{"formula": "body-centered cubic Nb", "case": "Ru_Nb-V_Nb pair, in the lowest form on its migration path", "xc": "r2SCAN", "remark": "the same calculation in PBEsol missed its lab check", "relaxation volume [Å³]": -13.1}
{"formula": "3C-SiC (space group F-43m) doped with 1.5×10²¹ cm⁻³ Ti occupying 3.12% of the Si sites", "case": "periodic array of neutral dopants, at the undoped r2SCAN lattice, no spin-orbit coupling", "xc": "HSE06 on r2SCAN geometries", "remark": "this method missed its lab check", "calculated change in the band gap on doping (between the host-like band edges) [eV]": 0.102}
{"formula": "[B(C₂O₄)(OH)(H₂O)] = [B(C₂O₄)(OH)₂]⁻ + H⁺ in aqueous solution", "case": "ligand, in any protonation state: oxalate", "xc": "ωB97M-V/SMD//B3LYP-D4 with 12 explicit outer waters plus a DLPNO-CCSD(T) correction found without them", "remark": "the same calculation in ωB97M-V/SMD missed its lab check; the method's mean absolute error on like measurements is 1.9 log units; a species often fell apart among outer waters", "pKa at 25 °C": 1.0}
{"formula": "gas-phase dissociative ionization e⁻ + AsMe2(NHtBu) → AsMe(NHtBu)⁺ + CH3 + 2 e⁻", "xc": "B2GP-PLYP-D3(BJ)//ωB97X-D3(BJ)", "remark": "not checked against measurements", "thermochemical threshold energy at 0 K [eV]": 8.77}